When Sn$_3$S$_2$Se$_4$ (P3m1, No. 156) is calculated with LAK, the hole effective mass (harmonic mean over directions) is 0.662 mₑ.

When YCl$_3$ (yttrium trichloride) (P6$_3$/m, No. 176) is calculated with r2SCAN meta-GGA (remark: doubtful), the hole effective mass (harmonic mean over directions) is 1.254 mₑ.

We ran PBE+D3(BJ) on MoWS2Se2 (P-6m2) (+1.5% biaxial strain in the (0001) plane, other dimensions held) and found that its hole effective mass (harmonic mean over directions) is 0.702 mₑ, its E$_{strain}$ is 6.374 meV per atom and its mean in-plane stress σ$_∥$ (positive = tensile) is 3.732 GPa.

We ran rev-vdW-DF2 on h-boron nitride (P6$_3$/mmc, No. 194) (uniaxial [11-20] strain of +2%) (remark: doubtful) and found that its hole effective mass (harmonic mean over directions) is 0.987 mₑ.

We ran AM05 on ordered MgTe0.25S0.25Se0.5 (Pm) and found that its hole effective mass (harmonic mean over directions) is 0.525 mₑ.

We ran DFT (PBE) on PbMg$_2$S$_2$Se (P3m1, No. 156) and found that its hole effective mass (harmonic mean over directions) is 1.151 mₑ.

We ran DFT (PBE) on CsCa2Nb3O10 (P4/mmm) (remark: doubtful) and found that its hole effective mass (harmonic mean over directions) is 2.336 mₑ.

When ScIn$_2$GaO$_6$ (R3, No. 146) is calculated with DFT (PBE), the hole effective mass (harmonic mean over directions) is 2.080 mₑ.

When HfZr4O10 (R-3m) is calculated with r²SCAN+D3(BJ)-ATM, the hole effective mass (harmonic mean over directions) is 0.718 mₑ.

When Li2NbBiO6 (R3) is calculated with DFT (PBEsol) (remark: doubtful), the hole effective mass (harmonic mean over directions) is 2.072 mₑ.

When hexagonal tungstic oxide (P6/mmm, No. 191) (uniaxial [1-100] strain of +1%) is calculated with DFT (PBEsol) (remark: doubtful), the hole effective mass (harmonic mean over directions) is 1.840 mₑ.

We ran DFT (PBE) on Sn3Ge2SiN8 (Pm) (-1.5% uniaxial strain along [100]) (remark: doubtful) and found that its hole effective mass (harmonic mean over directions) is 1.661 mₑ.

When InAl$_5$N$_6$ (Cm, No. 8) is calculated with r2SCAN meta-GGA (remark: doubtful), the hole effective mass (harmonic mean over directions) is 1.062 mₑ.

When MgCd$_2$O$_3$ (P3m1, No. 156) is calculated with LDA+U (remark: doubtful: the gap is so narrow that the bands may be inverted), the hole effective mass (harmonic mean over directions) is 0.263 mₑ.

We ran rev-vdW-DF2 on PtZnO$_2$ (P4/nmm, No. 129) (-2.25% equibiaxial strain in (001), other strain components zero) (remark: doubtful) and found that its hole effective mass (harmonic mean over directions) is 0.363 mₑ.

We ran DFT (PBE) on Ge2Sc2S2Te3 (Cm) (at 6 GPa) (remark: doubtful: the gap is so narrow that the bands may be inverted) and found that its hole effective mass (harmonic mean over directions) is 0.379 mₑ.

We ran DFT (PBEsol) on TiSiC$_2$ (Ima2, No. 46) and found that its hole effective mass (harmonic mean over directions) is 1.587 mₑ, its polycrystalline shear modulus in the Voigt-Reuss-Hill approximation is 68.86 GPa, its Hill-averaged Young's modulus is 184.2 GPa, its highest Gamma-point phonon wavenumber of the calculated cell is 765.6 1/cm and its E − E(R3m ordering) is 27.63 meV per atom.

We ran DFT (PBE) on BaPbTi$_2$O$_6$ (Amm2, No. 38) (keeping the BaPbZr$_2$O$_6$ lattice) and found that its hole effective mass (harmonic mean over directions) is 1.633 mₑ.

When ordered CdSe$_{0.25}$Te$_{0.75}$ (R3m, No. 160) is calculated with DFT (PBE) (remark: doubtful: the gap is so narrow that the bands may be inverted), the hole effective mass (harmonic mean over directions) is 0.102 mₑ.

We ran DFT-LDA on LiHTaNbO$_6$ (R3, No. 146) (remark: doubtful) and found that its hole effective mass (harmonic mean over directions) is 2.012 mₑ.

When InAlN2 (R3m) (+1.6% uniaxial strain along [0001], other dimensions held) is calculated with DFT (PBE), the hole effective mass (harmonic mean over directions) is 0.250 mₑ, the E$_{strain}$ is 3.306 meV per atom and the uniaxial stress (tension positive) is 5.122 GPa.

We ran vdW-DF on MgZnSn$_2$O$_6$ (Pm, No. 6) (uniaxial [010] strain of +1.5%) (remark: doubtful) and found that its hole effective mass (harmonic mean over directions) is 1.084 mₑ.

We ran DFT (PBEsol) on PbAg$_2$O$_2$ (I4$_1$/amd, No. 141) (remark: doubtful) and found that its hole effective mass (harmonic mean over directions) is 0.558 mₑ.

We ran DFT (PBE) on SnWO5 (I4mm) (remark: doubtful) and found that its hole effective mass (harmonic mean over directions) is 1.564 mₑ.

When Mg2Cd3Hg3Se8 (P222) is calculated with GLLB-SC, the hole effective mass (harmonic mean over directions) is 0.253 mₑ.

When LaCo$_3$B$_4$O$_{12}$ (R32, No. 155) (+3% equibiaxial strain in (0001), other strain components zero) is calculated with DFT (PBEsol), the hole effective mass (harmonic mean over directions) is 2.191 mₑ, the E$_{strain}$ is 26.54 meV per atom and the mean in-plane stress σ$_∥$ (positive = tensile) is 14.94 GPa.

We ran DFT (PBEsol) on Mg$_2$HfZrO$_6$ (P4/mmm, No. 123) (remark: doubtful) and found that its hole effective mass (harmonic mean over directions) is 1.633 mₑ.

We ran DFT (PBEsol) on In4Ga2P3As3 (Cm) (-0.5% biaxial strain in the (001) plane) (remark: doubtful: the gap is so narrow that the bands may be inverted) and found that its hole effective mass (harmonic mean over directions) is 0.056 mₑ.

When Ba3HfZrSnO9 (Amm2) is calculated with DFT (PBE) (remark: doubtful), the hole effective mass (harmonic mean over directions) is 1.159 mₑ.

We ran DFT (PBE) on InScO3 (R3c) and found that its hole effective mass (harmonic mean over directions) is 1.798 mₑ, its polycrystalline shear modulus in the Voigt-Reuss-Hill approximation is 68.12 GPa, its Hill-averaged Young's modulus is 179.2 GPa, its C$_{11}$ is 274.7 GPa and its C$_{12}$ is 138.2 GPa.

When ordered Mg$_{0.5}$Zn$_{0.5}$O (P-4m2, No. 115) (+2.4% equibiaxial strain in (001), other strain components zero) is calculated with optB88-vdW, the hole effective mass (harmonic mean over directions) is 0.766 mₑ, the E$_{strain}$ is 11.07 meV per atom and the mean in-plane stress σ$_∥$ (positive = tensile) is 5.575 GPa.

We ran DFT (PBEsol) on cubic potassium hexabromotellurate(IV) (Fm-3m, No. 225) and found that its hole effective mass (harmonic mean over directions) is 1.554 mₑ.